DFT results

CsMgAs (P4/nmm) by PBEsol -> elastic constant C13 12.26 GPa, elastic constant C33 24.63 GPa, elastic constant C44 12.60 GPa, Poisson's ratio (Hill average) 0.194, longitudinal speed of sound in a polycrystal 3.193 km/s, transverse speed of sound in a polycrystal 1.968 km/s
Mg<sub>2</sub>Zn<sub>3</sub>SSe<sub>4</sub> (R3m, #160) by PBEsol -> elastic constant C13 37.26 GPa, elastic constant C33 103.1 GPa, elastic constant C44 17.55 GPa, Poisson's ratio (Hill average) 0.334, longitudinal speed of sound in a polycrystal 4.561 km/s, transverse speed of sound in a polycrystal 2.278 km/s
NaAlVO4 (I-4) by PBEsol -> elastic constant C13 35.54 GPa, elastic constant C33 46.21 GPa, elastic constant C44 21.89 GPa, largest spin moment on one atom 0.770 μB, Poisson's ratio (Hill average) 0.314, longitudinal speed of sound in a polycrystal 5.019 km/s
Y2SH4 (R-3m) by LDA -> elastic constant C13 37.74 GPa, elastic constant C33 196.4 GPa, elastic constant C44 53.76 GPa, Poisson's ratio (Hill average) 0.217, longitudinal speed of sound in a polycrystal 6.512 km/s, transverse speed of sound in a polycrystal 3.913 km/s
V-Ru-Co compound VRuCo<sub>2</sub> (P4/mmm, #123) by SOGGA -> elastic constant C13 214.3 GPa, elastic constant C33 445.1 GPa, elastic constant C44 218.2 GPa, Poisson's ratio (Hill average) 0.272, longitudinal speed of sound in a polycrystal 7.120 km/s, transverse speed of sound in a polycrystal 3.985 km/s
Mo-Rh-Cu compound MoRh<sub>2</sub>Cu (I4/mmm, #139) by PBEsol -> elastic constant C13 222.9 GPa, elastic constant C33 393.8 GPa, elastic constant C44 134.2 GPa, Drude plasma energy (mean over directions) 5.347 eV, Drude plasma energy (in the basal plane) 5.197 eV, Drude plasma energy (along c) 5.635 eV
RbRhS2 (R3m) by PBEsol -> elastic constant C13 40.83 GPa, elastic constant C33 103.1 GPa, elastic constant C44 31.87 GPa, Poisson's ratio (Hill average) 0.280, longitudinal speed of sound in a polycrystal 4.860 km/s, transverse speed of sound in a polycrystal 2.688 km/s
Cr-Zn-Al compound CrZnAl<sub>2</sub> (I-4m2, #119) by PBEsol -> elastic constant C13 65.65 GPa, elastic constant C33 273.7 GPa, elastic constant C44 104.5 GPa, Poisson's ratio (Hill average) 0.231, longitudinal speed of sound in a polycrystal 6.950 km/s, transverse speed of sound in a polycrystal 4.109 km/s
Ru-Pt compound RuPt (P4/nmm, #129) by r2SCAN -> elastic constant C13 204.9 GPa, elastic constant C33 451.0 GPa, elastic constant C44 126.8 GPa, Poisson's ratio (Hill average) 0.293, longitudinal speed of sound in a polycrystal 5.356 km/s, transverse speed of sound in a polycrystal 2.899 km/s
Sc<sub>2</sub>GeTe (R-3m, #166) by PBEsol -> elastic constant C13 53.70 GPa, elastic constant C33 114.7 GPa, elastic constant C44 58.66 GPa, Drude plasma energy (mean over directions) 2.761 eV, Drude plasma energy (in the basal plane) 2.816 eV, Drude plasma energy (along c) 2.647 eV
SnGeS4 (I-4) by LDA (remark: doubtful: it relaxed to a cell whose proportions differ from the given one's by over 8%) -> elastic constant C13 28.99 GPa, elastic constant C33 51.73 GPa, elastic constant C44 27.01 GPa, Poisson's ratio (Hill average) 0.254, longitudinal speed of sound in a polycrystal 3.419 km/s, transverse speed of sound in a polycrystal 1.965 km/s
SnSc4S7 (P-3m1) by rVV10 -> elastic constant C13 18.00 GPa, elastic constant C33 54.04 GPa, elastic constant C44 10.59 GPa, Poisson's ratio (Hill average) 0.286
InSb<sub>2</sub>O<sub>4</sub>Br (P4/mmm, #123) by HSE06 -> elastic constant C13 35.33 GPa, elastic constant C33 89.11 GPa, elastic constant C44 22.06 GPa, Poisson's ratio (Hill average) 0.289, longitudinal speed of sound in a polycrystal 4.548 km/s, transverse speed of sound in a polycrystal 2.478 km/s
lithium mercury iodide Li<sub>2</sub>HgI<sub>4</sub> (P-42m, #111) by PBEsol -> elastic constant C13 11.41 GPa, elastic constant C33 17.96 GPa, elastic constant C44 8.27 GPa, Poisson's ratio (Hill average) 0.317, longitudinal speed of sound in a polycrystal 1.994 km/s, transverse speed of sound in a polycrystal 1.033 km/s
zirconium aluminum silicide ZrAl<sub>2</sub>Si (I4/mmm, #139) by PBEsol -> elastic constant C13 46.98 GPa, elastic constant C33 217.8 GPa, elastic constant C44 72.38 GPa, Drude plasma energy (mean over directions) 4.819 eV, Drude plasma energy (in the basal plane) 4.468 eV, Drude plasma energy (along c) 5.454 eV
scandium gallium aluminum oxide ScGaAl<sub>2</sub>O<sub>6</sub> (R3m, #160) by PBEsol -> elastic constant C13 122.4 GPa, elastic constant C33 329.1 GPa, elastic constant C44 108.7 GPa, Poisson's ratio (Hill average) 0.311, longitudinal speed of sound in a polycrystal 8.638 km/s, transverse speed of sound in a polycrystal 4.522 km/s
calcium lanthanum tin oxide CaLa<sub>2</sub>SnO<sub>6</sub> (R3, #146) by r2SCAN -> elastic constant C13 70.82 GPa, elastic constant C33 95.97 GPa, elastic constant C44 60.37 GPa, Poisson's ratio (Hill average) 0.282, longitudinal speed of sound in a polycrystal 5.410 km/s, transverse speed of sound in a polycrystal 2.982 km/s
Nb-Cr compound Nb<sub>3</sub>Cr (P4/mmm, #123) by PBEsol -> elastic constant C13 144.0 GPa, elastic constant C33 285.1 GPa, elastic constant C44 22.55 GPa, Poisson's ratio (Hill average) 0.416, longitudinal speed of sound in a polycrystal 5.311 km/s, transverse speed of sound in a polycrystal 2.014 km/s
strontium bismuth chloride Sr<sub>2</sub>BiCl (R-3m, #166) by BEEF-vdW -> elastic constant C13 13.23 GPa, elastic constant C33 21.50 GPa, elastic constant C44 11.49 GPa, Poisson's ratio (Hill average) 0.291, longitudinal speed of sound in a polycrystal 2.656 km/s, transverse speed of sound in a polycrystal 1.441 km/s
Ba4BiTe2Br (I4/mmm) by GAM -> elastic constant C13 8.96 GPa, elastic constant C33 42.25 GPa, elastic constant C44 10.23 GPa, Poisson's ratio (Hill average) 0.247, longitudinal speed of sound in a polycrystal 2.880 km/s, transverse speed of sound in a polycrystal 1.670 km/s
Ca<sub>2</sub>PBr (R-3m, #166) by LDA -> elastic constant C13 25.50 GPa, elastic constant C33 63.52 GPa, elastic constant C44 26.02 GPa, Poisson's ratio (Hill average) 0.242, longitudinal speed of sound in a polycrystal 4.967 km/s, transverse speed of sound in a polycrystal 2.899 km/s
Cd<sub>3</sub>Zn<sub>2</sub>STe<sub>4</sub> (R3m, #160) by PBEsol -> elastic constant C13 31.16 GPa, elastic constant C33 84.58 GPa, elastic constant C44 14.85 GPa, Poisson's ratio (Hill average) 0.333, longitudinal speed of sound in a polycrystal 3.532 km/s, transverse speed of sound in a polycrystal 1.767 km/s
Ba-La-Au compound BaLa<sub>2</sub>Au (P4mm, #99) by HSE06 -> elastic constant C13 17.26 GPa, elastic constant C33 33.79 GPa, elastic constant C44 13.33 GPa, Poisson's ratio (Hill average) 0.283, longitudinal speed of sound in a polycrystal 2.500 km/s, transverse speed of sound in a polycrystal 1.374 km/s
Sc-Pt-Ni-Zn compound ScPtNiZn (I-4m2, #119) by PBEsol -> elastic constant C13 141.9 GPa, elastic constant C33 212.2 GPa, elastic constant C44 83.05 GPa, Poisson's ratio (Hill average) 0.341, longitudinal speed of sound in a polycrystal 4.701 km/s, transverse speed of sound in a polycrystal 2.311 km/s